Calculations on the Nb-Ta-Mo compound Nb<sub>3</sub>Ta<sub>2</sub>Mo<sub>2</sub> in R-3m with WC yield a calculated band gap E<sub>g</sub> of 0.00 eV.
Calculations on anatase-type ZrO2 in I41/amd with RS-DDH yield a calculated band gap E<sub>g</sub> of 6.13 eV. In experiments on ZrO2 (phase not stated), the band gap is 5.8 eV (indirect).
With HSEsol, we obtain for an isolated sheet of ordered GaTe<sub>0.5</sub>Se<sub>0.5</sub> (two layers, turned 180°, Se over a hollow) a calculated band gap E<sub>g</sub> of 1.68 eV.
Calculations on an isolated sheet of Po<sub>2</sub>Bi<sub>2</sub>S (two layers, parallel, Po over Bi) with HSE12 yield a calculated band gap E<sub>g</sub> of 0.95 eV.
With r2SCAN, we obtain for magnesium germanium arsenide in I-42d a calculated band gap E<sub>g</sub> of 1.19 eV.
Calculations on GaKOTe in Pmm2 with PBEsol+D3(BJ) yield a calculated band gap E<sub>g</sub> of 0.00 eV.
With WC, we obtain for ordered WSi<sub>0.5</sub>Ge<sub>1.5</sub> in Amm2 a calculated band gap E<sub>g</sub> of 0.00 eV.
With PBEsol+DMFT, we obtain for the Fe-In compound Fe<sub>2</sub>In in P-3m1 a calculated band gap E<sub>g</sub> of 0.00 eV.